LiK2AgO2 (I4/mmm); PBEsol; long-wavelength refractive index (mean over directions): 1.874